Computed values

formula  space group  system  theory  remark  result
Ru substituting for Al at the coincidence interface of RuAl(110) with O-terminated α-quartz SiO2(0001)  -  most stable site, one antisite atom per 1.26 nm², matched at 10:6 surface cells, rotated by 0°, SiO2 strained by 1.1% and -1%  DFT-r2SCAN  an idealized interface, with no sites tried inside the SiO2; the partner has distorted; the host has moments that may be an artifact; the interface was relaxed in a higher electronic state  d$_{min}$(Ru-Ru) from the antisite atom 2.42 Å; nearest-neighbor Ru-Al distance from the antisite atom 2.80 Å; q$_{Bader}$(Ru antisite) -0.13 e; Hirshfeld spin moment of the Ru antisite atom 0.92 μ_B; Voronoi-partitioned volume per atom for the Ru antisite atom 14.8 Å³
cubic Al$_{3}$Sc  Pm$\bar{3}$m, no. 221  freestanding 1.3 nm thick membrane with (110) surface orientation, made, 9-atomic-layer slab, Al termination on both surfaces, ordered Cl overlayer adsorbed on the upper one at a coverage of 4.2 atoms/nm², 300 K, current ∥ [001]  PBEsol on rescaled r2SCAN geometries  not checked against measurements  ballistic conductance per unit width 9.51 G₀/nm; ballistic electrical conductance divided by cross-section area 0.569 ×10¹⁵ S/m²; ballistic G/A as a fraction of the bulk value 0.973; conductivity ratio σ/σ$_{bulk}$ assuming equal, constant relaxation times 0.668; ballistic conductance normalized to the clean-film value in the same crystallographic direction 0.910